Calculated properties

- Nb3TaP4 (space group Cc, #9), Cc ordering, 50% unlike pairs: HSEsol (remark: doubtful: it includes the strain energy of another functional's geometry) energy relative to the ordered C2 structure 0.102 meV per atom
- CaSrPI (space group Pmm2, #25), P = 3 GPa: GGA-PBEsol lowest optical phonon frequency at Γ (imaginary shown as negative) -42.79 cm^-1
- hexagonal Na2CO3: HSE06@PBE theoretical band-gap energy 5.18 eV
- CdInGaO4 (space group Imma), -1.5% biaxial strain in the (100) plane: LDA electron band mass 0.15 m₀
- Pd6ZrGe3Si3 (space group P-6m2, #187): PW91 DOS within ~0.4 eV of EF 0.487 states/eV per atom
- PbGe5 (space group I-4m2, #119): PET-MAD-S 1.6 (machine-learned potential) lowest optical phonon frequency at Γ (imaginary shown as negative) 44.84 cm^-1
- WHfN2 (space group P-6m2, #187), -3% [1-100] uniaxial strain: r²SCAN unit cell dimension a 3.090 Å, unit-cell edge length c 10.34 Å, crystal density 14.85 g/cm3, average nearest-neighbor distance ⟨dNN⟩ 2.178 Å, shortest W–neighbor distance in the first coordination shell 2.151 Å, largest W–ligand distance in the first coordination shell 2.254 Å
- TlVO3 (space group Pbcm): GGA-PBEsol (remark: without LO-TO splitting) highest phonon wavenumber at q = 0 (without LO–TO splitting) 958 cm^-1
- HgTe (space group F-43m, #216), +1.6% [001] uniaxial strain: PBE0 theoretical band-gap energy 0.00 eV [experiment: unstrained HgTe (zincblende, F-43m): band gap 0.0 eV (298 K, zero-gap, direct)]
- AlGa2PAs2 (space group I-4m2, #119), +3% biaxial strain parallel to (001): GW (G₀W₀@PBEsol) theoretical Eg^dir 1.368 eV
- IrTi7Si8 (space group Pm, #6), (001)-plane biaxial strain: +1%, cell clamped out of plane: GGA-PBE DOS within ~0.4 eV of EF 0.499 states/eV per atom
- CdSnO2 (space group P4mm): rev-vdW-DF2 theoretical Eg^dir 1.134 eV
- cubic GeS (space group Fm-3m, #225): optB88-vdW Hill shear modulus 47.09 GPa, Young's modulus (Voigt–Reuss–Hill average) 112.7 GPa, ΔE (vs. Pnma phase) 55.86 meV per atom, νH 0.197, longitudinal wave speed cL in a polycrystal 5.460 km/s, isotropic aggregate VS 3.355 km/s
- Ga2In2N3As (space group R3m, #160): r²SCAN ΔEf -0.14 eV atom⁻¹
- Al4Ga (space group I4/mmm, #139): MACE-MPA-0 (machine-learned potential) C44 18.50 GPa
- BaPbHfZrO6 (space group Pmmm), +1% uniaxial strain along [010]: HSE06@PBE theoretical band-gap energy 4.65 eV
- AlTi6SiC4 (space group P-6m2, #187): GGA-PBE volume 12.4 Å^3/atom
- Al2NP (space group R3m, #160): LDA (remark: without LO-TO splitting) highest phonon wavenumber at q = 0 (without LO–TO splitting) 657 cm^-1
- orthorhombic V2O5 (space group Pmmn, #59): RPBE harmonic average of the effective mass of holes over crystal directions 3.038 m₀
- V6DyP6 (space group P6/mmm, #191): GGA-PBE volume 13.9 Å^3/atom
- Cd3EuBa2O6 (space group P6322, #182): PBE+U ΔEf -2.07 eV atom⁻¹
- Al2CuRh (space group P4mm, #99): GGA-PBE volume 14.0 Å^3/atom
- In2MnFeO6 (space group P-6m2), +2.25% shear strain between [0001] and [1-100]: LDA magnetization M 0.86 μB/atom
- NbReMo2Se8 (space group Imm2): PBE+D3(BJ) volume 19.9 Å^3/atom